When the reaction O-H* + SiI4 → O-SiI3* + HI (first ligand exchange) on SiO2(101) (α-cristobalite, 4.9 single silanols/nm²) (cell area 1.63 nm²) is calculated with rev-vdW-DF2//r²SCAN+rVV10 (remark: r2SCAN+rVV10 missed its lab check on barriers), the energy barrier relative to the adsorbed reactants is 1.03 eV, the E(TS) − E(separated reactants) is 0.43 eV, the reverse activation energy relative to the adsorbed products is 1.21 eV and the overall E_a (max. rise from any state to a later state, incl. desorption) is 1.03 eV. We ran PBEsol ΔSCF on r²SCAN+rVV10 geometries on a C atom (bonded to 2 H, N and C; one of 6 alike) of intact adsorbed Ta(NtBu)(NEt2)3 on a-Al2O3 with OH coverage of 7.2 nm⁻² (0.45 nm⁻² coverage) (remark: its lab check passed, but had no case like this; one small patch, and a learned potential made the glass; the surface is metastable, as it has a lower form; at best metastable, as a reacted form is lower) and found that its C 1s BE (vs. E_vac of the adsorbate-free surface, one-point calibration to experiment) is 289.96 eV. When an extra B atom in amorphous Ti35Si22N43 (in one cell, at the most stable site, with nearby atoms Si 1.96, Si 1.99, Si 2.01, Si 2.28, Ti 2.45, Ti 2.73, Ti 2.78 Å away) is calculated with r²SCAN (remark: a learned potential made the glass), the Bader charge Q_B of boron is -2.04 e, the approximate partial volume of B is 2.0 Å^3 and the maximum host-atom displacement d_max (found for titanium) is 1.01 Å. We ran transition-state theory on ωB97M-V//r²SCAN+rVV10 on the reaction Ge-H* + GaMe3 → Ge-Me* + GaHMe2 (ligand's swap with surface hydrogen) on H-saturated Ge(100)-(2×1) dimer surface, one H per dimer atom (1.28 nm² supercell) (remark: not checked against measurements) and found that its log10 of the gas-surface reaction rate in s⁻¹ per free site at a reactant gas pressure of 1 Torr and 100 °C is -13.2, its log10 of the gas-surface reaction rate in s⁻¹ per free site at a reactant gas pressure of 1 Torr and 200 °C is -10.6, its log10 of the gas-surface reaction rate in s⁻¹ per free site at a reactant gas pressure of 1 Torr and 300 °C is -8.8, its log10 of the gas-surface reaction rate in s⁻¹ per free site at a reactant gas pressure of 1 Torr and 400 °C is -7.6, its log₁₀ of the first-order rate constant for reaction from the adsorbed state, in s⁻¹, at 100 °C is -7.2 and its log₁₀ of the first-order rate constant for reaction from the adsorbed state, in s⁻¹, at 200 °C is -3.1. We ran r²SCAN+rVV10 on a C atom (in C6H19AlN3; bonded to 3 H and N; one of 6 alike) of reacted Al(NMe2)3 (turned into C6H19AlN3 (with H from the slab, on Hf and O)) on amorphous HfO2 with 6.7 OH per nm² (coverage 0.84 per nm²) (remark: one small patch, and a learned potential made the glass; other products may be lower) and found that its minimum C–H bond length is 1.09 Å, its longest C–H bond length is 1.10 Å, its interatomic distance between bonded C and N atoms is 1.47 Å and its z − z(top heavy atom of the adsorbate-free surface) is 1.6 Å. When a C atom (in C2H6N; bonded to 3 H and N; one of 2 alike) of the adsorbed product of the step Ti(NMe2)4 → Ti(NMe2)3* + NMe2* on bare Ir(111) (coverage 0.98 per nm²) is calculated with RPBE ΔSCF on r²SCAN+rVV10 geometries (remark: not checked against measurements; the product may have lower forms), the core-level C 1s binding-energy shift (relative to C bonded to 3 H and N in gaseous Ti(NMe2)4, a mean over 8 such atoms, after adding the adsorbate-free surface's work function) is -0.34 eV. When Cr on Si's site in 3C-SiC [F-43m] (3C polytype, charge 0, spin 1, about Td symmetry, nucleus: C with 3 Si at 1.88 Å and 1 Cr at 1.95 Å, 1.95 Å from the atom with the most spin, mean of 4 alike) is calculated with HSE, the isotropic HFCC for ¹³C is -22.9 MHz, the b(¹³C) (where A∥ = a + 2b) is -1.47 MHz, the atomic spin population (Voronoi partitioning) is -0.066 electrons, the s-projected spin magnetization within the atom's PAW sphere is -0.008 electrons and the p-orbital spin population in the atom's PAW sphere is -0.052 electrons. We ran binary-encounter-Bethe (BEB) theory on Hartree-Fock orbitals with an ωB97M-V threshold on gaseous GaMe2(OEt) (name: ethoxodimethylgallium) (remark: this method missed its lab check) and found that its maximum total electron ionization cross section σ_max is 15.7 Å². We ran r²SCAN on an O atom (of a hydroxyl; neighbours In at 2.18 Å (which has 5 O), In at 2.20 Å (6 O), Zn at 2.38 Å (5 O); H at 0.998 Å; 1.0 Å from the defect) at interstitial H (charge +1; as a hydroxyl; nearest metals Zn at 2.4 Å, Ga at 2.4 Å, In at 2.4 Å, In at 2.5 Å and Zn at 2.6 Å) in non-crystalline In–Ga–Zn oxide with [In]:[Ga]:[Zn] = 5:1:3 (remark: not checked against measurements; a learned potential made the glass; without the cell's charged background, about 0.2 eV higher per unit of positive charge; with the core hole its sign may differ) and found that its initial-state O 1s core-level binding energy shift relative to the O average in the defect-free film is 0.48 eV and its O 1s binding energy shift without final-state effects, relative to the same atom in the absence of the defect is 0.80 eV. When the band of the bend of NH bonded to N and two Rh (the lower in wavenumber of 2 such; one mode per cell) at the reacting site after the step N2H4 → NHNH2* + H* (N2H4 dissociates at a bond to H) on bare Rh(111) (1.0 nm² cell) is calculated with r²SCAN+rVV10 (remark: such values missed their lab check in r2SCAN+rVV10; the product may have lower forms), the wave number (harmonic) is 676 cm⁻¹ and the harmonic band position after H → D exchange is 520 cm⁻¹. We ran LAK on r²SCAN geometries on Bi-doped ZnO (P63mc, 6.25% of Zn sites substituted, 2.6×10²¹ cm⁻³) (neutral dopants on a regular lattice, r2SCAN cell of the dopant-free crystal, SOC off) (remark: the same calculation in HSE06 missed its lab check) and found that its calculated Δ(E_C − E_V) on doping for the host-like band edges is 0.588 eV. We ran HISS on an O vacancy with added Cl near the interface of amorphous SiO2 on β-Ga2O3(-201) (1.0 Å into the β-Ga2O3 from interface 1) (remark: one site in one model; the same calculation in HSE06 missed its lab check) and found that its (+1/0) charge transition level above the VBM of β-Ga2O3 is 4.84 eV and its (0/-1) charge transition level above the VBM of β-Ga2O3 is 5.28 eV.